{"compound": "addition Ta((CH3)3CN)(N(CH3)2)3(g) + HCl(g) → Ta((CH3)3CNH)(N(CH3)2)3Cl(g)", "method": "ωB97X-D3(BJ)", "Hirshfeld charge on the Ta in the product [e]": 0.70}